DFT results

- orthorhombic Ba2La2Se5 in Cmce, calculated at 300 K: r²SCAN+rVV10 median phonon mean free path for heat conduction 16 nm, median vg of heat-carrying phonons 2.0 km/s, median phonon lifetime (heat-carrying modes) 7.3 ps
- grumiplucite (Bi2HgS4), conduction electrons: r²SCAN + SOC (remark: The undoped crystal's own electrons and holes change the coefficient by 10 μV/K or more up to 10¹⁸ per cm³ at 900 K, and the second set's often at heavier doping and lower temperature too. Those values hang on the gap, and on giving electrons and holes the same relaxation time. r2SCAN usually makes a gap too narrow. HSE06 gives these bands a gap of 1.35 eV) peak thermoelectric power factor per relaxation time at room temperature 3.3 ×10¹⁰ W/(m K² s), peak thermoelectric power factor per relaxation time at 600 K 8.2 ×10¹⁰ W/(m K² s), peak thermoelectric power factor per relaxation time at 900 K 13 ×10¹⁰ W/(m K² s)